DFT results

At the PBE+D3(BJ) level, the (110) surface of Zn2GeO4 (space group I-42d) (12.6 Å film) (remark: doubtful: it includes the strain energy of another functional's geometry) shows a specific surface energy of 1.07 J m-2.

According to PET-OMat-S (machine-learned potential), the (010) PtIrSi2 surface (space group Pmc21, no. 26) (12.0 Å film) has a specific surface energy of 2.04 J m-2.

According to r2SCAN+SOC, the (11-20) InBP2 surface (space group P3m1, no. 156) (5.5 Å film) (remark: doubtful: it includes the strain energy of another functional's geometry) has a specific surface energy of 0.33 J m-2.

According to MACE-MPA-0 (machine-learned potential), the (010) FeTeS surface (space group P21/c, no. 14) (11.8 Å film) has a specific surface energy of 0.23 J m-2.

At the WC level, the (110) TaHfSi surface (space group Fmmm, no. 69) (6.7 Å film) (remark: doubtful: it includes the strain energy of another functional's geometry) shows a specific surface energy of 2.74 J m-2.

According to DFT (PBE), the (100) Rh5Ru surface (space group C2/m, no. 12) (17.0 Å film) (remark: doubtful: it includes the strain energy of another functional's geometry) has a specific surface energy of 2.30 J m-2.

According to DFT (r2SCAN), the (010) surface of SnGeO4 (space group P21/c) (9.8 Å film) (remark: doubtful: it includes the strain energy of another functional's geometry) has a specific surface energy of 1.57 J m-2.

According to SevenNet-0+D3(BJ) (machine-learned potential), the (001) orthorhombic BaI2 surface (5.4 Å film) has a specific surface energy of 0.17 J m-2.

At the DFT (LDA) level, the (110) half-Heusler PtYSb surface (13.8 Å film) (remark: doubtful: it includes the strain energy of another functional's geometry) shows a specific surface energy of 1.41 J m-2.

At the DFT (PBE) level, the (11-20) Pt2Si3 surface (space group P63/mmc, no. 194) (3.9 Å film) shows a specific surface energy of 1.15 J m-2.

At the RPBE level, the (11-20) Li2F surface (space group P-3m1, no. 164) (4.3 Å film) (remark: doubtful: it includes the strain energy of another functional's geometry) shows a specific surface energy of 0.39 J m-2.

At the MACE-MPA-0 (machine-learned potential) level, the (100) ordered Ge0.5Si0.5O2 surface (space group Pmn21, no. 31) (8.3 Å film) shows a specific surface energy of 1.96 J m-2.

According to optB86b-vdW, the (11-20) CuCo surface (space group P-6m2, no. 187) (3.7 Å film) (remark: doubtful: it includes the strain energy of another functional's geometry) has a specific surface energy of 2.28 J m-2.

At the r2SCAN+rVV10 level, the (11-20) NiTeSe surface (space group P3m1, no. 156) (7.4 Å film) (remark: doubtful: it includes the strain energy of another functional's geometry) shows a specific surface energy of 0.88 J m-2.

At the SevenNet-0 (machine-learned potential) level, the (11-20) surface of RuIr (space group P-6m2) (4.1 Å film) shows a specific surface energy of 2.95 J m-2.

At the WC level, the (001) AgTa surface (space group P4/nmm, no. 129) (6.0 Å film) (remark: doubtful: it includes the strain energy of another functional's geometry) shows a specific surface energy of 4.25 J m-2.

At the DFT (PBE) level, the (110) surface of TaWMo (space group I4mm) (11.2 Å film) (remark: doubtful: it includes the strain energy of another functional's geometry) shows a specific surface energy of 2.93 J m-2.

At the Stillinger-Weber (force field) level, the (110) cubic CdS surface (space group F-43m, no. 216) (16.8 Å film) shows a specific surface energy of 0.92 J m-2.

At the MACE-MPA-0+D3(BJ) (machine-learned potential) level, the (010) ordered PbZr0.5Ti0.5O3 surface (space group Amm2, no. 38) (8.0 Å film) shows a specific surface energy of 0.94 J m-2.

At the DFT (LDA) level, the (010) ordered GeS0.2Te0.8 surface (space group Cm, no. 8) (8.2 Å film) (remark: doubtful: it includes the strain energy of another functional's geometry) shows a specific surface energy of 0.40 J m-2.

According to DFT (PBE), the (11-20) ordered Cd0.5Zn0.5S0.5Se0.5 surface (space group P3m1, no. 156) (6.1 Å film) has a specific surface energy of 0.23 J m-2.

At the DFT (LDA) level, the (110) AlSc2N3 surface (space group I4/mmm, no. 139) (6.6 Å film) (remark: doubtful: it includes the strain energy of another functional's geometry) shows a specific surface energy of 1.40 J m-2.

At the PW91 level, the (11-20) surface of CdGeN2 (space group P3m1) (4.9 Å film) (remark: doubtful: it includes the strain energy of another functional's geometry) shows a specific surface energy of 0.81 J m-2.

At the PET-OMat-S (machine-learned potential) level, the (110) NiAs2 surface (space group Fm-3m, no. 225) (8.3 Å film) shows a specific surface energy of 0.53 J m-2.